DFT results

According to PBE0-D3(BJ)//ωB97X-D3(BJ), the NH$_2$⁺ + TiF$_3$ + 2e⁻ fragmentation channel of gas-phase TiF$_3$(NH$_2$) under electron impact (remark: not checked against measurements) has a minimum energy thermochemically required for the reaction at 0 K of 14.55 eV.